DFT results

Crystal & Symmetry & System & Theory & Remark & Result & experiment \\
\hline
zinc-blende GaAs & F-43m & Ti on Ga's site, in its lowest form at each charge & DD-r2SCAN & - & (0/-) charge transition level above the VBM 1.14 eV; d(ET − EV)/dp, 0/-1 level 11 meV/GPa; pressure derivative of the (0/-1) level depth below the conduction-band minimum 103 meV/GPa & GaAs (F-43m): defect level above the valence band 1.29 eV (for Ti, acceptor (-/0), substitutional on cation site) \\
Os & P63/mmc, #194 & unsupported (0001) film with a thickness of 1.08 nm, made, 5 atomic layers, 300 K, current along [11-20] & PBEsol + non-self-consistent spin-orbit coupling on rescaled r2SCAN geometries & not checked against measurements & ballistic electrical conductance per unit transverse length 20.9 G₀/nm; Sharvin conductance per unit area 1.50 ×10¹⁵ S/m²; Sharvin conductance per unit area relative to the bulk value 1.33; CRTA conductivity divided by the bulk value at identical τ 1.05 & - \\
polar Pca2₁ HfO2 containing Ca on 3.12% of cation sites together with compensating O-site vacancies on 1.56% of O sites & - & (111) film at 0% biaxial strain, one quasi-random Hf31CaO63 cell, uniform polarization reversal through the tetragonal structure & PBEsol & not checked against measurements & transition-state energy for polarization switching, relative to the initial polar state 62.1 meV per formula unit; energy of the switched state relative to the initial state, with the dopant sites unchanged 15.4 meV per formula unit; c-axis spontaneous polarization, half the polarization change on switching 49.9 μC/cm² & - \\
SiMe3(OMe) adsorbed on amorphous Si3N4 with 4.3 NH2 and 4.3 NH per nm² & - & coverage 0.86 per nm², intact & r2SCAN+rVV10 & one small patch, and a learned potential made the glass; the surface is metastable, as it has a lower form & Bader net charge on the adsorbed molecule or its fragments -0.01 e; vacuum-level change caused by the adsorbate -0.11 eV & - \\
clean Mo(110) & - & Mo atom (in Cl2Mo; bonded to 2 Cl, and to 4 Mo of the surface) of the adsorbed product of the step MoCl3* → MoCl2* + Cl* (earlier: MoCl5 dissociates at its bond to Cl, then the fragment gives Cl to the face), coverage 0.89 per nm² & r2SCAN ΔSCF on r2SCAN+rVV10 geometries & its lab check passed, but had no case like this; the product may have lower forms; less sure for a transition metal in a compound & molybdenum 3d5/2 electron binding energy below the Fermi level after calibration against a single experimental peak 227.42 eV; Mo 3d5/2 relative binding energy (substrate line set to zero) -0.48 eV; Mo 3d5/2 XPS shift due to initial-state effects, measured from the substrate's own peak -0.28 eV; final-state contribution to the Mo 3d5/2 core-level shift relative to the substrate peak -0.20 eV & - \\
Ta(NtBu)(NEt2)3 adsorbed on bare InP(110) & - & coverage 0.51 per nm², intact & ωB97M-V//r2SCAN+rVV10 & the same calculation in r2SCAN+rVV10 missed its lab check & adsorption energy E_ads (negative = exothermic) -1.82 eV & - \\
amorphous oxide with a metal composition of In:Ga:Zn = 4:1:1 & - & 11 O atoms (those within 4 Å of the defect) at an O vacancy (charge +2; the missing O was bonded to 3 In and 1 Ga; nearest metals In at 2.2 Å, In at 2.3 Å, In at 2.4 Å, Ga at 2.4 Å and In at 3.1 Å) & r2SCAN & not checked against measurements; a learned potential made the glass; without the cell's charged background, about 0.2 eV higher per unit of positive charge & mean initial-state chemical shift in O 1s binding energy with respect to the same sites in the defect-free host 0.52 eV & - \\
methyl-terminated amorphous SiO2 with residual OH (2.8 Si-CH3 and 1.4 OH per nm²), a model of SiOCH & - & reaction C4H11O3Si* + H* → C4H10 + H2O3Si* at a full inhibitor layer of butyltrihydroxysilane (bound by Si(nBu)(OH)3 → SiC4H11O3* + H*; 2.8 per nm²), 1.45 nm² cell & transition-state theory on rev-vdW-DF2//r2SCAN+rVV10 & r2SCAN+rVV10 missed its lab check on layers' densities and losses; one patch of a glass that a learned potential made; the slab may have a lower form & base-10 logarithm of the per-site net rate in s⁻¹ at 150 °C, assuming no competing reactions -16.0; base-10 logarithm of the per-site net rate in s⁻¹ at 250 °C, assuming no competing reactions -10.5; base-10 logarithm of the per-site net rate in s⁻¹ at 350 °C, assuming no competing reactions -6.8; base-10 logarithm of the per-site net rate in s⁻¹ at 450 °C, assuming no competing reactions -4.1 & - \\
saddle point for the gas-phase TiCl4 + SiHCl3 → Ti(SiCl3)Cl3 + HCl silylation reaction & - & singlet path & ωB97X-D3(BJ) & - & magnitude of ν_imag 513 cm-1; additional inter-reactant Ti–H bond distance 1.99 Å; Mayer bond order (MBO) of the additional Ti–H bond linking the reactants 0.17; sum of Hirshfeld charges on the atoms of the first reactant -0.01 e & - \\
amorphous Al2O3 with 7.2 OH per nm² & - & reaction acetone → C3H5O* + H* (as an enolate), 1.11 nm² cell, gas at 10 Pa & transition-state theory on rev-vdW-DF2//r2SCAN+rVV10 & this method missed its lab check on sticking probabilities; a lower path may exist; includes a surface proton's move; one patch of a glass that a learned potential made; other bonds change too; the product can fall back, so it assumes a further step that takes 1 s; the slab has a lower form; with estimated vibrations & base-10 logarithm of the per-site net rate in s⁻¹ at 150 °C, assuming no competing reactions -9.9; base-10 logarithm of the per-site net rate in s⁻¹ at 250 °C, assuming no competing reactions -10.9; base-10 logarithm of the per-site net rate in s⁻¹ at 350 °C, assuming no competing reactions -11.6; base-10 logarithm of the per-site net rate in s⁻¹ at 450 °C, assuming no competing reactions -12.1 & - \\
CuAl2 & I4/mcm & W on Cu's site & r2SCAN & - & Bader charge on W -3.71 e; μ(W) 0.0 μB; V_rel 10.7 Å3; shortest W-Cu interatomic distance 2.49 Å; shortest W-Al interatomic distance 2.60 Å & - \\
diamond cubic Si & Fd-3m & O on Si's site, charge +1, C2v symmetry, local vibrational mode: the 2nd highest of 2 & HSE06 at r2SCAN's lattice & - & vibrational wavenumber in the harmonic approximation using a cell with 64 sites and a single k point 559 cm-1 & - \\
(Ca, Ti)-codoped w-GaN with Ca on 4.17% and Ti on 4.17% of cation sites & - & stress-free, one quasi-random Ga44Ca2Ti2N48 cell, single domain & r2SCAN+rVV10 & not checked against measurements & piezoelectric stress constant e33 0.88 C/m²; piezoelectric stress constant e31 -0.42 C/m²; piezoelectric stress constant e15 -0.30 C/m²; e31,eff of a substrate-clamped thin film -0.69 C/m² & - \\
intermetallic IrAl & Pm-3m, #221 & - & r2SCAN & - & average Bader atomic charge, Ir -2.25 e; average Bader atomic charge, Al 2.25 e & - \\
InGaZnO4 (amorphous, low density, 4.75 g/cm³) & - & O atom (bonded to 1 In and 2 Zn; 3.43 Å from the defect) at an O vacancy (charge 0; the missing O was bonded to 2 In and 1 Zn; nearest metals In at 2.1 Å, In at 2.2 Å, Zn at 2.5 Å, Zn at 2.8 Å and Zn at 3.6 Å) & r2SCAN & such values missed their lab check; a learned potential made the glass & ¹⁷O quadrupolar coupling constant C_Q 5.39 MHz; quadrupolar asymmetry 0.72 & - \\
the gas-phase ligand exchange WCl6 + AlI3 → WCl5I + AlClI2 & - & - & ωB97X-D3(BJ) & - & W-I bond length in the first product (bond formed by the reaction) 2.61 Å; Mayer's bond order for the new tungsten-iodine bond in the first-listed product 1.24; first product's Hirshfeld charge on tungsten 0.53 e & - \\
ordered Hf0.5Zr0.5O2 & Pc, #7 & Fe substituting for Hf, polar orthorhombic phase, Hf and Zr in alternate (001) planes, charge +2, spin 2, about C1 symmetry, nucleus: Zr with 7 O at 2.01 to 2.35 Å, 3.28 Å from the atom with the most spin & PBEsol on HSE06 geometries & hardly checked against measurements for such a metal; a lower, rearranged state exists; the ground state is unsure; the isotropic part lacks core polarization & anisotropic component (A∥ − A_iso)/2 of the ⁹¹Zr hyperfine tensor -0.85 MHz & - \\
Si2ON2 & Cmc21, #36 & Rh substituting for Si & DD-RSH-CAM & less sure for a partly filled d or f shell; the carriers may be the host's own; a charge may not be stable; the host's gap may be too wide & (3+/+) charge transition level above the VBM 0.34 eV; (3+/+) charge transition level below the CBM 7.77 eV & - \\
amorphous In-Ga-Zn oxide (In:Ga:Zn = 2:2:1) & - & O atom (bonded to 2 In and 1 Zn at 1.97 to 2.15 Å), defect-free, quenched sample 5 & r2SCAN & such values missed their lab check; a learned potential made the glass & ¹⁷O quadrupolar coupling constant C_Q 5.69 MHz; quadrupolar asymmetry 0.42 & - \\
charge-compensated Sr-doped tetragonal Hf0.5Zr0.5O2 (P42/nmc) with Sr on 6.25% of cation sites and vacancies on 3.12% of O sites & - & clamped to the polar phase's (111) plane at 0% biaxial strain, in its own lowest orientation, one quasi-random Hf15Zr15Sr2O62 cell & PBEsol & the same calculation in r2SCAN+rVV10 missed its lab check; the tetragonal cell is distorted, and is tetragonal only on average & one third of the trace of the static dielectric tensor at fixed strain 35.6; clamped out-of-plane static dielectric constant, with the fourfold axis tilted about 55° from the normal 37.6; minimum principal static dielectric constant (clamped, constant strain) 26.2; intermediate principal value of the clamped static dielectric tensor 37.8; largest principal static dielectric constant at fixed strain 43.0 & - \\
HfO2:Ta,N (Pbcn, Ta cation fraction 6.25%, N anion fraction 3.12%) & - & stress-free, one quasi-random Hf30Ta2O62N2 cell & HSE06 on r2SCAN+rVV10 geometries & not checked against measurements & energy relative to the polar orthorhombic Pca2_1 phase -13.8 meV per formula unit & - \\
Ru(0001), with a quarter layer of O in hcp hollows (2×2) & - & surface O atom (bonded to 3 Ru, and to Al of the adsorbate; 0.1 Å above the adsorbate-free surface's top heavy atom) beside intact adsorbed Al(NMe2)3, coverage 0.99 per nm² & r2SCAN on r2SCAN+rVV10 geometries & - & atoms-in-molecules (AIM) charge on O in the ground state -1.20 e; atoms-in-molecules (AIM) charge on O with the core vacancy present and its charge counted -0.82 e & - \\
polar Pca2₁ ZrO2 with cation-site fractions of 12.5% Y and 6.25% Mo & - & stress-free, one quasi-random Zr26Y4Mo2O64 cell, uniform polarization reversal with the polar and spacer layers swapping roles & LDA & the same calculation in r2SCAN+rVV10 missed its lab check; real films switch at far lower fields & ideal coercive field from the steepest point of the switching energy profile, forward 8.6 MV/cm; intrinsic switching field from the maximum slope of the energy path, backward 10.0 MV/cm & - \\
TiAl3 & I4/mmm & F trapped at a vacancy of Ti, F next to 3 Al, including the vacancy's formation, F taken from F2 gas, removed Ti referred to the pure element & RPBE on rescaled r2SCAN geometries & not checked against measurements & solution energy E_sol excluding zero-point energy -0.18 eV; ZPE-corrected solution energy (ZPE from r2SCAN) -0.17 eV & - \\